At the r²SCAN+rVV10 level, orthorhombic BaIBr (barium bromide iodide) (Pnma, orthorhombic) shows a density of 5.16 g/cm³, an energy above competing phases of -46 meV/atom and a cohesive energy of 4.09 eV/atom. Measurements on BaIBr (Pnma) find a density of 5.2 g/cm³ (single crystal, Eu-doped).
At the r²SCAN+rVV10 level, 1T-hafnium(IV) selenide shows a density of 7.38 g/cm³, an energy above competing phases of -212 meV/atom and a cohesive energy of 5.58 eV/atom. In experiments on it, the density is 7.46 g/cm³.
According to r²SCAN+rVV10, tetragonal GaPbBi (I4mm, tetragonal) has a density of 10.06 g/cm³, an energy above competing phases of 134 meV/atom, a cohesive energy of 2.76 eV/atom and a states at Fermi level of 0.44 per eV per atom.
At the r²SCAN level, orthorhombic Ag2CdSiSe3S (Pmn21, orthorhombic) shows a density of 5.23 g/cm³, an energy above competing phases of 15 meV/atom and a cohesive energy of 3.24 eV/atom.
At the r²SCAN level, 10H-carborundum (P3m1, trigonal) shows a density of 3.23 g/cm³, an energy above competing phases of -294 meV/atom and a cohesive energy of 6.44 eV/atom. Experiment gives SiC (phase not stated) a density of 3211 kg/m³ (whisker) and a cohesive energy of 294.9 kcal/mol.
At the r²SCAN+rVV10 level, tetragonal Li2CaSiO4 (lithium calcium orthosilicate) (I-42m, tetragonal) shows a density of 3.00 g/cm³, an energy above competing phases of -26 meV/atom and a cohesive energy of 5.65 eV/atom.
At the r²SCAN level, orthorhombic Cu2MnS3 (Fdd2, orthorhombic) shows a density of 4.23 g/cm³, an energy above competing phases of 16 meV/atom, a cohesive energy of 3.87 eV/atom and a states at Fermi level of 0.46 per eV per atom.
According to r²SCAN, rhombohedral Cd4SeS3 (R3m, rhombohedral) has a density of 4.95 g/cm³, an energy above competing phases of 8 meV/atom and a cohesive energy of 2.75 eV/atom.
At the r²SCAN level, NaCuNiSnO4 (P2/m) shows a density of 5.85 g/cm³, an energy above competing phases of 17 meV/atom and a cohesive energy of 4.47 eV/atom.
At the revTPSS level, BaAg3Al5 (Cmcm) shows a density of 5.34 g/cm³ and a states at Fermi level of 0.34 per eV per atom.
At the r²SCAN level, orthorhombic ScHf2Sn (Cmcm, orthorhombic) shows a density of 9.28 g/cm³, an energy above competing phases of -22 meV/atom, a cohesive energy of 5.46 eV/atom and a states at Fermi level of 0.54 per eV per atom.
According to r²SCAN+U, Cu2NiSiO5 (C2/c) has a density of 5.14 g/cm³, an energy above competing phases of 243 meV/atom and a states at Fermi level of 0.23 per eV per atom.
At the r²SCAN+rVV10 level, tetragonal Sr9Bi3N2 (P4/mmm, tetragonal) shows a density of 5.50 g/cm³, an energy above competing phases of 58 meV/atom, a cohesive energy of 3.42 eV/atom and a states at Fermi level of 0.28 per eV per atom.
At the r²SCAN level, orthorhombic Mg3Pd4Au (Cmmm, orthorhombic) shows a density of 9.20 g/cm³, an energy above competing phases of -17 meV/atom, a cohesive energy of 3.78 eV/atom and a states at Fermi level of 0.21 per eV per atom.
According to r²SCAN+rVV10, hexagonal iron monogermanide (P6/mmm, hexagonal) has a density of 7.38 g/cm³, an energy above competing phases of 51 meV/atom, a cohesive energy of 4.51 eV/atom and a states at Fermi level of 0.66 per eV per atom.
At the r²SCAN level, hexagonal TaMnGe (P-62m, hexagonal) shows a density of 11.40 g/cm³, an energy above competing phases of -35 meV/atom, a cohesive energy of 5.36 eV/atom and a states at Fermi level of 0.40 per eV per atom.